{"compound": "Tl2O2ClBr", "space_group": "Pmm2, no. 25", "method": "rVV10", "bulk elastic modulus [GPa]": 32}
{"compound": "BiYO2I2", "space_group": "P4mm, no. 99", "method": "BEEF-vdW", "bulk elastic modulus [GPa]": 24}
{"compound": "Pt3SnS8", "space_group": "P2/m, no. 10", "method": "rVV10", "bulk elastic modulus [GPa]": 47}
{"compound": "Ga2ScLa", "space_group": "Fm-3m, no. 225", "method": "PBEsol", "bulk elastic modulus [GPa]": 70}
{"compound": "Pt2ZrHfLa2", "space_group": "Ibam, no. 72", "method": "PET-MAD-S 1.6 (machine-learned potential)", "bulk elastic modulus [GPa]": 82}
{"compound": "Cd3MgTeSe3", "space_group": "R3m, no. 160", "method": "HSE06", "bulk elastic modulus [GPa]": 47}
{"compound": "Ta3WMo", "space_group": "C2/m", "method": "SevenNet-0 (machine-learned potential)", "bulk elastic modulus [GPa]": 242}
{"compound": "TaMn2Co3", "space_group": "Cmmm", "method": "r2SCAN", "bulk elastic modulus [GPa]": 191}
{"compound": "Pt8Te", "space_group": "I4/mmm, no. 139", "method": "PET-OMat-S (machine-learned potential)", "bulk elastic modulus [GPa]": 205}
{"compound": "In2AlGa2P3S3", "space_group": "Pmm2", "method": "PET-MAD-S 1.6 (machine-learned potential)", "bulk elastic modulus [GPa]": 49}
{"compound": "CoY7I12", "space_group": "R-3, no. 148", "method": "MACE-MPA-0 (machine-learned potential)", "bulk elastic modulus [GPa]": 14}
{"compound": "GaIr3Sc2", "space_group": "P-3m1, no. 164", "method": "PBEsol", "bulk elastic modulus [GPa]": 203}